Simulation summary

The band of the antisymmetric C-H stretch of CH2 bonded to C and N (one mode per cell) at the reacting site after the step O-H* + (O)2Hf(NEtMe)2* → (O)3Hf(NEtMe)* + HNEtMe (earlier: Hf(NEtMe)4 binds at O-H and loses NEtMe as HNEtMe, then the grafted group loses NEtMe as HNEtMe to another O-H) on amorphous SiO2 with 4.1 OH per nm² (1.5 nm² cell) was studied in PBEsol (remark: not checked against measurements; one small patch, and a learned potential made the glass; the product may have lower forms), where its IR intensity per cell from the dynamic dipole normal to the surface equals 14 km/mol. Within r²SCAN+rVV10, the band of the bend of SiH bonded to three Si (8 modes per cell) at the reacting site before the step Si-H* + Mo(NtBu)2(NMe2)2 → Si-Mo(NtBu)2(NMe2)* + HNMe2 on Si(100)-(2×1) with the dangling bond of each dimer atom saturated by H (simulation cell of 1.2 nm²) (remark: not checked against measurements) is found to have an IR intensity per cell from the dynamic dipole normal to the surface of 0.9 km/mol.